Calculated properties

We ran MACE-MPA-0 (machine-learned potential) on the Sc6N5 (110) surface (#12) (t_film = 9.1 Å) and found that its surface energy is 1.7 J/m2.
We ran DFT (PBEsol) on the MgGa2GeN4 (100) surface (#121) (t_film = 4.6 Å) and found that its surface energy is 3.0 J/m2.